Calculated properties

r2SCAN + spin-orbit coupling gives electrons in GaAs [P42/mnm] (remark: The undoped crystal's own electrons and holes change the coefficient by 10 μV/K or more up to 10¹⁸ per cm³ at 900 K, and the second set's often at heavier doping and lower temperature too. Those values hang on the gap, and on giving electrons and holes the same relaxation time. r2SCAN usually makes a gap too narrow. HSE06 gives these bands a gap of 1.24 eV) a maximum power factor per unit relaxation time (PF/τ) for Seebeck magnitudes ≥ 100 μV/K at room temperature of 4.5 ×10¹⁰ W/(m K² s) and a maximum power factor per unit relaxation time (PF/τ) for Seebeck magnitudes ≥ 100 μV/K at 600 K of 16 ×10¹⁰ W/(m K² s). r2SCAN + spin-orbit coupling predicts that holes in the valence band of SnMgN$_2$ [I$\bar{4}$2d] has a peak τ-scaled power factor σS²/τ at room temperature of 28 ×10¹⁰ W/(m K² s), a peak τ-scaled power factor σS²/τ at 600 K of 66 ×10¹⁰ W/(m K² s) and a peak τ-scaled power factor σS²/τ at 900 K of 90 ×10¹⁰ W/(m K² s). r2SCAN + spin-orbit coupling gives electrons in SnO2 [Pbcn] a peak τ-scaled power factor σS²/τ at room temperature of 1.9 ×10¹⁰ W/(m K² s), a peak τ-scaled power factor σS²/τ at 600 K of 5.4 ×10¹⁰ W/(m K² s) and a peak τ-scaled power factor σS²/τ at 900 K of 9.8 ×10¹⁰ W/(m K² s). HSE06 + spin-orbit coupling gives electrons in CaNbVO6 [P-31c] (remark: The electrons are so heavy that they may hop rather than move in bands, which the calculation assumes) a peak τ-scaled power factor σS²/τ at room temperature of 14 ×10¹⁰ W/(m K² s), a peak τ-scaled power factor σS²/τ at 600 K of 14 ×10¹⁰ W/(m K² s) and a peak τ-scaled power factor σS²/τ at 900 K of 12 ×10¹⁰ W/(m K² s). HSE06 + spin-orbit coupling predicts that holes in the valence band of Sn$_2$Mg$_2$AsP$_3$ [C2] has a maximum power factor per unit relaxation time (PF/τ) for Seebeck magnitudes ≥ 100 μV/K at room temperature of 11 ×10¹⁰ W/(m K² s). HSE06 + spin-orbit coupling gives holes in farringtonite Mg3(PO4)2 [P21/c] (remark: The holes are so heavy that they may hop rather than move in bands, which the calculation assumes) a peak τ-scaled power factor σS²/τ at room temperature of 14 ×10¹⁰ W/(m K² s), a peak τ-scaled power factor σS²/τ at 600 K of 18 ×10¹⁰ W/(m K² s) and a peak τ-scaled power factor σS²/τ at 900 K of 16 ×10¹⁰ W/(m K² s). r2SCAN + spin-orbit coupling gives conduction electrons in MgCa$_2$TeO$_6$ [P2$_1$/c] a peak τ-scaled power factor σS²/τ at room temperature of 3.1 ×10¹⁰ W/(m K² s), a peak τ-scaled power factor σS²/τ at 600 K of 8.4 ×10¹⁰ W/(m K² s) and a peak τ-scaled power factor σS²/τ at 900 K of 15 ×10¹⁰ W/(m K² s). HSE06 + spin-orbit coupling predicts that conduction electrons in Ga$_2$SrTe$_4$ [Cccm] has a peak τ-scaled power factor σS²/τ at room temperature of 2.0 ×10¹⁰ W/(m K² s), a peak τ-scaled power factor σS²/τ at 600 K of 5.3 ×10¹⁰ W/(m K² s) and a peak τ-scaled power factor σS²/τ at 900 K of 9.4 ×10¹⁰ W/(m K² s). r2SCAN + spin-orbit coupling gives holes in the valence band of SrAs$_2$O$_6$ [P$\bar{3}$1m] (remark: The holes are so heavy that they may hop rather than move in bands, which the calculation assumes) a peak τ-scaled power factor σS²/τ at room temperature of 23 ×10¹⁰ W/(m K² s), a peak τ-scaled power factor σS²/τ at 600 K of 25 ×10¹⁰ W/(m K² s) and a peak τ-scaled power factor σS²/τ at 900 K of 24 ×10¹⁰ W/(m K² s). r2SCAN + spin-orbit coupling predicts that conduction electrons in AlNa$_3$P$_2$ [Ibam] has a peak τ-scaled power factor σS²/τ at room temperature of 8.3 ×10¹⁰ W/(m K² s), a peak τ-scaled power factor σS²/τ at 600 K of 28 ×10¹⁰ W/(m K² s) and a peak τ-scaled power factor σS²/τ at 900 K of 50 ×10¹⁰ W/(m K² s). HSE06 + spin-orbit coupling predicts that conduction electrons in WZnO$_4$ [P2$_1$/c] has a peak τ-scaled power factor σS²/τ at room temperature of 9.4 ×10¹⁰ W/(m K² s), a peak τ-scaled power factor σS²/τ at 600 K of 21 ×10¹⁰ W/(m K² s) and a peak τ-scaled power factor σS²/τ at 900 K of 32 ×10¹⁰ W/(m K² s). HSE06 + spin-orbit coupling predicts that electrons in Pd3P2S8 [P-3m1] has a peak τ-scaled power factor σS²/τ at room temperature of 13 ×10¹⁰ W/(m K² s), a peak τ-scaled power factor σS²/τ at 600 K of 24 ×10¹⁰ W/(m K² s) and a peak τ-scaled power factor σS²/τ at 900 K of 37 ×10¹⁰ W/(m K² s).